Simulation summary

CsLiCoI4 in P21/m, #11 by r2SCAN+U+rVV10 -> magnetization M 0.00 μ_B/atom
YCo3B2 in P6/mmm by r2SCAN -> magnetization M 0.00 μ_B/atom
ScRu6Ga5 in Immm by r2SCAN -> magnetization M 0.15 μ_B/atom
Be2Am2SiO7 in P-421m, #113 by r2SCAN -> magnetization M 0.00 μ_B/atom
NaCrVCl6 in P-31c, #163 by r2SCAN+U -> magnetization M 0.67 μ_B/atom
Ca3PuTe4 in P4/mmm, #123 by r2SCAN+rVV10 -> magnetization M 0.00 μ_B/atom
Cs5Mn2S6 in C2/c, #15 by r2SCAN+rVV10 -> magnetization M 0.00 μ_B/atom
YUC2 in R-3m, #166 by r2SCAN -> magnetization M 0.00 μ_B/atom
Sc2CoZn in Fm-3m, #225 by r2SCAN -> magnetization M 0.14 μ_B/atom
VAl12 in Im-3, #204 by r2SCAN -> magnetization M 0.12 μ_B/atom
Ba3Rh2ZrO9 in P63/mmc, #194 by r2SCAN -> magnetization M 0.13 μ_B/atom
LiTlMoCl6 in C2, #5 by r2SCAN+U+rVV10 -> magnetization M 0.22 μ_B/atom
Cs2RbCr2Cl7 in I4/mmm by r2SCAN+U+rVV10 -> magnetization M 0.67 μ_B/atom
La3CoIn in R-3c, #167 by r2SCAN -> magnetization M 0.00 μ_B/atom
Rb3GdBr2Cl4 in C2, #5 by r2SCAN+rVV10 -> magnetization M 0.70 μ_B/atom
CeHSe in P63/mmc, #194 by r2SCAN -> magnetization M 0.33 μ_B/atom
Sc8CoSn2 in Immm, #71 by r2SCAN -> magnetization M 0.35 μ_B/atom
CuNiCoSe4 in Imma, #74 by r2SCAN -> magnetization M 0.04 μ_B/atom
GdPdSbO6 in P312, #149 by r2SCAN -> magnetization M 0.78 μ_B/atom
TaMn3 in R-3m, #166 by r2SCAN -> magnetization M 0.00 μ_B/atom
YNi4Rh in F-43m by r2SCAN -> magnetization M 0.46 μ_B/atom
Sc3MgC in C2/m by r2SCAN -> magnetization M 0.25 μ_B/atom
CsW3Br3Cl4 in P-31c, #163 by r2SCAN+U+rVV10 -> magnetization M 0.00 μ_B/atom
Na4SbO5 in I4, #79 by r2SCAN -> magnetization M 0.10 μ_B/atom
Zr5VFe4 in P4/mmm by r2SCAN -> magnetization M 0.00 μ_B/atom
Co6Si2B in P-62m, #189 by r2SCAN -> magnetization M 0.00 μ_B/atom
Li4MnSbO6 in C2, #5 by r2SCAN+U -> magnetization M 0.00 μ_B/atom
Hf5PdZn4 in P4/mmm, #123 by r2SCAN -> magnetization M 0.00 μ_B/atom
MnAgZn in P4/nmm, #129 by r2SCAN -> magnetization M 0.00 μ_B/atom
CaLaNiO4 in I4mm, #107 by r2SCAN+U -> magnetization M 0.14 μ_B/atom
MnNi6Ge in P4/mmm by r2SCAN -> magnetization M 0.81 μ_B/atom
CePtH in Cmcm, #63 by r2SCAN -> magnetization M 0.28 μ_B/atom